DFT results

| Crystal | Space group | Case | Theory | Remark | Result |
|---|---|---|---|---|---|
| amorphous SiO2 with 4.1 OH per nm² | - | Ti atom (bonded to 4 F, and to 2 O of the surface) of intact adsorbed TiF4, coverage 0.69 per nm² | r2SCAN ΔSCF on r2SCAN+rVV10 geometries | not checked against measurements; one small patch, and a learned potential made the glass; the surface is metastable, as it has a lower form; less sure for a transition metal in a compound | initial-state contribution to the titanium 2p3/2 chemical shift from titanium with 4 bonded fluorine neighbours in TiF₄ vapour -0.48 eV |
| amorphous InGaZnO₄ surface with an OH density of 6.9 nm⁻² | - | tetrakis(dimethylamido)hafnium adsorbed on a full inhibitor layer of aniline (bound by aniline + OH* → C6H6N* + H2O; 4.3 per nm²), less one molecule per cell,, 1.16 nm² surface unit cell | r2SCAN+rVV10 | not checked against measurements; one patch of a glass that a learned potential made; the slab has a lower form | E_ads of the molecule (negative = bound) -0.91 eV |
| amorphous indium gallium zinc oxide with an atomic ratio of In:Ga:Zn = 2:2:1 | - | O atom (bonded to 2 In and 1 Ga at 1.79 to 2.21 Å), sample 5, generated by quenching, no defect introduced | r2SCAN with semicore states | such values missed their lab check; a learned potential made the glass | oxygen-17 quadrupolar coupling C_Q 4.04 MHz |
| TiO₂:Y (α-PbO₂ structure, 2 Y_Ti and 1 V_O in the 16-f.u. cell) | - | most stable arrangement identified, cell fully relaxed at 0 GPa | HSE06 on r2SCAN+rVV10 geometries | the same calculation in r2SCAN+rVV10 missed its lab check; the rutile cell is partly reconstructed; the rutile cell can't hold a distortion that may lower it; the α-PbO2-type cell is partly reconstructed; these methods wrongly put other TiO2 phases below rutile; the α-PbO2-type cell's phonons weren't tested | energy relative to rutile -28.8 meV per formula unit |
| 180° DW on (100) in tetragonal BaTiO₃ | - | εxx = εyy = -2.5%, polar axis along z | HSE06 on r2SCAN+rVV10 geometries | not checked against measurements | calculated band gap Eg (of a single domain, on the supercell's k-mesh) 3.45 eV; calculated band gap Eg (with the walls, on the supercell's k-mesh) 3.43 eV; E_VBM − E_VBM(single domain) 0.00 eV; conduction band edge relative to a single domain's -0.01 eV |
| cubic iridium | Fm-3m, no. 225 | Al_Ir-H_i pair, 108-site supercell, pair separation 1.83 Å, 3 common host neighbors, H coordinated by 3 Ir | r2SCAN meta-GGA | - | shortest H-Ir interatomic distance 1.75 angstrom |
| reaction Rh(acac)3(g) + 5/2 SiH2Cl2(g) → RhSi(s) + 3 CH3CCH(g) + 3/2 SiCl2(g) + 3 CH2CO(g) + 2 HCl(g) + 3 H2O(g) | - | acac: acetylacetonate | r2SCAN+rVV10//rev-vdW-DF2 | this method missed its lab check, putting depositions too far uphill | reaction energy from total electronic energies 12.57 eV; free energy change of the reaction at 200 °C, 1 bar of each gas 4.79 eV; free energy change of the reaction at 300 °C, 1 bar of each gas 3.30 eV; free energy change of the reaction at 400 °C, 1 bar of each gas 1.83 eV |
| gas-phase dissociative ionization e⁻ + Hf(NH2)2(NMe2) → Hf(NH2)(NMe2) + NH2⁺ + 2 e⁻ | - | - | PBE0-D3(BJ)//ωB97X-D3(BJ) | not checked against measurements | thermochemical threshold at 0 K 15.45 eV |
| rhombohedral germanium telluride | - | interstitial titanium | DD-RSH-CAM | - | nearest-neighbour Ti–Te distance, charge state +2 2.78 angstrom; nearest-neighbour Ti–Te distance, charge state +1 2.74 angstrom; nearest-neighbour Ti–Ge distance, charge state 0 2.80 angstrom |
| cyclo[C(C(CH)(CH₃))CHCHC(CH₃)CHCH](ads) + O(ads) → cyclo[C(C(C)(CH₃))CHCHC(CH₃)CHCH](ads) + OH(ads) on Ru(0001) | - | - | harmonic transition-state theory on RPBE//rev-vdW-DF2 | - | log10(kf/s⁻¹) at 200 °C, per site at unit coverages -1.2; log10(kf/s⁻¹) at 300 °C, per site at unit coverages 1.4; log10(kf/s⁻¹) at 400 °C, per site at unit coverages 3.2; log10 kb (s⁻¹ per site, unit coverages) at 300 °C 4.7 |
| amorphous indium gallium zinc oxide with an atomic ratio of In:Ga:Zn = 1:2:1 | - | O atom (bonded to 1 In and 2 Ga; 2.83 Å from the defect) at an O vacancy holding one H (charge +1; as H on metal; the missing O was bonded to 1 In, 2 Ga and 1 Zn; nearest metals Ga at 1.8 Å, In at 2.0 Å, Ga at 2.5 Å, Zn at 2.6 Å and Ga at 3.7 Å) | r2SCAN meta-GGA | not checked against measurements; a learned potential made the glass; without the cell's charged background, about 0.2 eV higher per unit of positive charge; with the core hole its sign may differ | initial-state contribution to the O 1s binding energy shift from the average over O atoms in the defect-free film -0.23 eV; O 1s BE shift (initial state only, same atom, defective minus pristine) 0.12 eV |
| amorphous indium gallium zinc oxide with an atomic ratio of In:Ga:Zn = 10:1:1 | - | H atom (neighbours Zn at 1.61 Å (which has 3 O), Ga at 1.75 Å (4 O); nearest O at 2.40 and 2.52 Å; H at 2.07 Å) at an O vacancy holding two H (charge 0; as two H on metals; the missing O was bonded to 2 In, 1 Ga and 1 Zn; nearest metals Ga at 2.2 Å, Zn at 2.2 Å, In at 2.2 Å, In at 2.3 Å and In at 3.6 Å) | HSE06 on r2SCAN geometries | such values missed their lab check, which had only other elements; a learned potential made the glass | nuclear quadrupole coupling constant C_Q of ²H 0.070 MHz; electric-field-gradient (EFG) asymmetry η 0.47 |
| amorphous indium gallium zinc oxide with an atomic ratio of In:Ga:Zn = 1:1:2 | - | 10 non-hydroxyl O atoms (those within 4 Å of the defect) at interstitial H (charge +1; as a hydroxyl; nearest metals Zn at 2.3 Å, In at 2.5 Å, Zn at 2.6 Å, In at 2.7 Å and Zn at 3.2 Å) | r2SCAN meta-GGA | not checked against measurements; a learned potential made the glass; without the cell's charged background, about 0.2 eV higher per unit of positive charge | mean O 1s ΔBE (initial state, same atoms, defective minus defect-free) 0.05 eV |
| tetragonal Ru₂SrGe₂ | I4/mmm, no. 139 | r2SCAN-optimized geometry | r2SCAN + spin-orbit coupling | - | average carrier speed at the Fermi level 4.24 ×10⁵ m/s |
| anatase TiO₂ supercell of 16 formula units with 1 Al and 1 Sb substituting for Ti | - | most stable arrangement identified, cell fully relaxed at 0 GPa | DFT (PBEsol) | the same calculation in r2SCAN+rVV10 missed its lab check; these methods wrongly put other TiO2 phases below rutile | energy relative to rutile -24.8 meV per formula unit |
| Rh | Fm-3m | Os on Rh's site at the 1/2⟨110⟩ 60° dislocation, Burgers vector 1/2⟨110⟩, line along ⟨110⟩, glide plane (111), one defect per 8.0 Å of line | DFT (PBEsol) | - | Os nearest-neighbour distance at the dislocation core 2.57 angstrom; Löwdin charge on Os at the dislocation core 0.26 e; separation between the most favourable binding site and the centre of the dislocation core 2.6 angstrom; excess Voronoi volume of its most stable site in the clean dislocation core 4.0 % |
| antipolar orthorhombic (Pbca) Hf0.5Zr0.5O2 with Ni on 9.38% of the cation sites and compensating vacancies on 4.69% of the O sites | - | stress-free, one quasi-random Zr15Hf14Ni3O61 cell | DFT (PBEsol) | not checked against measurements; a structure wasn't relaxed in its final electronic state; an electronic state is unsure | shortest pseudocubic lattice parameter 5.011 angstrom; intermediate edge length of the pseudocubic cell 5.075 angstrom; longest pseudocubic lattice parameter 5.183 angstrom |
| amorphous indium gallium zinc oxide with an atomic ratio of In:Ga:Zn = 3:1:1 | - | 10 O atoms (those within 4 Å of the defect) at interstitial H (charge -1; as H on metal; nearest metals In at 1.9 Å, In at 2.0 Å, In at 2.7 Å, Zn at 2.9 Å and In at 3.2 Å) | r2SCAN meta-GGA | not checked against measurements; a learned potential made the glass; usually not the lowest form at this charge; includes a lasting rearrangement of the glass; without the cell's charged background, about 0.2 eV higher per unit of positive charge | mean O 1s ΔBE (initial state, same atoms, defective minus defect-free) -0.18 eV |
| Pd7P3 | R-3 | - | RPBE//rev-vdW-DF2 | not checked against measurements; counts from a falsely ferromagnetic state of an element | E_form (from solid Pd and black phosphorus) -0.48 eV/atom |
| gas-phase dissociative electron attachment e⁻ + SiMe → Si + CH3⁻ | - | - | PBE0-D3(BJ)//ωB97X-D3(BJ) | not checked against measurements | thermochemical threshold at 0 K 3.04 eV |
| amorphous Al₂O₃ surface with an OH density of 7.2 nm⁻² | - | reaction [C2H3O2]* + MoF6 → F* + [C2H3O2]MoF5* at a full inhibitor layer of acetic acid (bound by AcOH + OH* → C2H3O2* + H2O; 5.4 per nm²), less one molecule per cell,, at a gas pressure of 10 Pa, in a 1.11 nm² simulation cell | transition-state theory on r2SCAN+rVV10 | not checked against measurements; from a constrained structure, not a true saddle; one patch of a glass that a learned potential made; the product can fall back, so it assumes a further step that takes 1 s; the reference layer relaxed to a lower form; the slab has a lower form; with estimated vibrations | log10 of the net rate per site in s⁻¹ at 250 °C, ignoring competing reactions -14.7; log10 of the net rate per site in s⁻¹ at 400 °C, ignoring competing reactions -14.3; log10 of the net rate per site in s⁻¹ at 550 °C, ignoring competing reactions -14.0 |
| HfO₂ with the monoclinic P21/c structure and 6.25% cationic substitution by Si | - | εxx = εyy = +3% referred to the polar phase's (111) plane, this phase's own lowest-energy orientation, one SQS realization, Hf₃₀Si₂O₆₄ | DFT (PBEsol) | not checked against measurements | mean static dielectric constant at fixed strain 19.5; static permittivity normal to the film at fixed strain, with its long axis at about 55° to the film's normal, its twofold axis at about 55° to the film's normal and the normal within its obtuse angle 19.6; ⟨ε∞⟩ 4.99; smallest eigenvalue of the static εr tensor at zero strain change 15.8; intermediate principal low-frequency dielectric constant at constant strain, ionic plus electronic 20.7; largest eigenvalue of the static dielectric tensor at fixed strain 22.0 |
| reaction MoI₄(g) + 4/3 NH₃(g) → Mo(s) + 2/3 N₂(g) + 4 HI(g) | - | - | r2SCAN+rVV10//rev-vdW-DF2 | this method missed its lab check, putting depositions too far uphill | reaction energy from total electronic energies 2.68 eV; free energy change of the reaction at 200 °C, 1 bar of each gas 0.81 eV; free energy change of the reaction at 300 °C, 1 bar of each gas 0.52 eV; free energy change of the reaction at 400 °C, 1 bar of each gas 0.24 eV |
| transition state of the gas-phase reaction Hf(CH3O)(MeCp)2(CH3) + cyclo[NHSiH2NHSiH2] → Hf(cyclo[NSiH2NHSiH2])(CH3O)(MeCp)(CH3) + MeCpH | - | singlet path; second reactant: a molecular model of a silazane ring of two Si; surface modeled: silicon nitride; MeCpH: 1-methylcyclopentadiene | ωB97X-D3(BJ) | - | magnitude of the imaginary vibrational frequency 1365 cm^-1; total Hirshfeld charge of the reactant 1 fragment 0.05 e |
| wurtzite AlN | P63mc | N on Al's site, charge -3, spin 1/2, about C1 symmetry, nucleus: Al with 4 N at 1.79 to 1.89 Å, 1.79 Å from the atom with the most spin | HSE06 hybrid DFT | the isotropic part lacks core polarization | principal ²⁷Al hyperfine coupling of smallest magnitude 43.6 MHz; intermediate-magnitude principal value of the ²⁷Al hyperfine tensor 44.6 MHz; largest-magnitude principal value of the ²⁷Al hyperfine tensor 65.5 MHz |
| Si on W's site in free-standing monolayer WSi2N4 | - | - | rev-vdW-DF2 | not checked against measurements | formation energy when neutral (from diamond-structure Si and bcc W) 4.47 eV |
| reaction Cu(acac)2* → Cu(acac)* + acac* on Al-terminated θ-CuAl2(001) precovered with 10.9 O per nm² | - | 1.83 nm² cell, acac: acetylacetonate | optB88-vdW//rev-vdW-DF2 | the same calculation in rev-vdW-DF2 missed its lab check on clean surfaces' barriers; the surface itself rearranges; the layer rearranges into a lower form than its reference; an adsorbed state may be short-lived; it may split as it lands; the layer has a lower arrangement that the search missed; counts from the reactant's rearranged layer; the top may be too high, as its layer is in a higher form than the reactant's; only an estimate, as no saddle converged; further bonds break past the saddle; the top lies below the separated reactants or products | ETS − EIS, with the adsorbed reactant as initial state -0.07 eV |
| clean TiN(100) slab | - | C atom (bonded to 3 H and N; one of 8 alike) of intact adsorbed Zr(NMe2)4, coverage = 0.86/nm2 | RPBE ΔSCF on r2SCAN+rVV10 geometries | not checked against measurements; the hole is probably overscreened in this small cell | C 1s binding energy shift relative to C bonded to 3 H and N in gas-phase Zr(NMe2)4, with the work function of the adsorbate-free surface added -1.71 eV |
| isolated V⁰–In⁰ atom pair | - | lowest state found, E_int/Vnn, with Vnn the nuclear repulsion energy | scalar-relativistic r2SCAN | not checked against measurements | screening function of the repulsive pair potential at 0.25 Å 0.177; screening function of the repulsive pair potential at 0.3 Å 0.137; screening function of the repulsive pair potential at 0.35 Å 0.107; screening function of the repulsive pair potential at 0.4 Å 0.0859; screening function of the repulsive pair potential at 0.45 Å 0.0698; screening function of the repulsive pair potential at 0.5 Å 0.0576 |
| reaction TaH3(Cp)* → TaH3* + (Cp)* on N-terminated ε-TaN(10-11) | - | - | harmonic transition-state theory on rev-vdW-DF2 | this method missed its lab check on barriers; a much lower path may exist; DFT didn't follow the whole path | base-10 logarithm of the forward reaction rate constant in s⁻¹ at 200 °C -5.3; base-10 logarithm of the forward reaction rate constant in s⁻¹ at 300 °C -2.1; base-10 logarithm of the forward reaction rate constant in s⁻¹ at 400 °C 0.2; log10 kb (s⁻¹ per site, unit coverages) at 300 °C 4.4 |
| amorphous HfO2 between TiN(001) electrodes with 5.2 more O per nm² | - | O atom (bonded to 3 Hf at 2.08 to 2.21 Å; 2.0 Å from the defect's centre; 5.0 Å into the amorphous HfO2 from the electrode's outer plane) at an O vacancy (4.2 Å into the amorphous HfO2 from the electrode's outer plane) in a stack | r2SCAN ΔSCF | atoms' shifts narrowly missed their lab check; one small model of the interface; the stack has a lower, rebuilt form; includes a wider rearrangement of the stack; the oxide's binding energies are probably too high | O 1s binding energy relative to the Fermi level, calibrated to one measured line 530.16 eV |
| isolated P⁰–Pb⁰ atom pair | - | lowest-energy state found, with respect to the isolated atoms | scalar-relativistic r2SCAN | not checked against measurements | interatomic potential at 0.7 Å 614.0 eV; interatomic potential at 0.8 Å 374.4 eV; interatomic potential at 0.9 Å 231.4 eV |